Computed values

At the transition-state theory on optB88-vdW//r2SCAN+rVV10 (no better than guessing on published processes) level, the initial uptake of bis(ethylcyclopentadienyl)ruthenium after the inhibitor trimethoxy(propyl)silane (100 Pa; a full layer wherever it stays) on bare Ru(0001) surface versus a methylated amorphous SiO$_{2}$ surface used to model SiOCH, with 2.8 Si-CH$_{3}$ and 1.4 OH per nm² (precursor at 10 Pa) (remark: r2SCAN+rVV10 missed its lab check on sticking probabilities; first steps on ideal surfaces, not a film's selectivity; one patch of a glass that a learned potential made; the slab may have a lower form; this approach missed its lab check on selectivity; uptake on Ru(0001) is rough; uptake on SiOCH may be too high) shows a log10 of the relative uptake rate on Ru(0001) versus SiOCH at 250 °C of -0.4 and a log10 of the relative uptake rate on Ru(0001) versus SiOCH at 350 °C of -1.1. According to DFT-r2SCAN, an O atom (bonded to 2 Ga and 2 Zn; 3.01 Å from the defect) at interstitial H (charge -1; as H on metal; nearest metals In at 1.8 Å, Ga at 2.7 Å, Zn at 2.9 Å, Ga at 2.9 Å and In at 2.9 Å) in non-crystalline InGaZnO$_{4}$ formed by cooling at 3 kelvin per picosecond (remark: not checked against measurements; a learned potential made the glass; usually not the lowest form at this charge; includes a lasting rearrangement of the glass; without the cell's charged background, about 0.2 eV higher per unit of positive charge; with the core hole its sign may differ) has an initial-state O 1s core-level shift (CLS) from the mean O binding energy in the defect-free film of 0.89 eV and an initial-state O 1s core-level shift (CLS) from the same atom's binding energy in the pristine structure of 0.07 eV.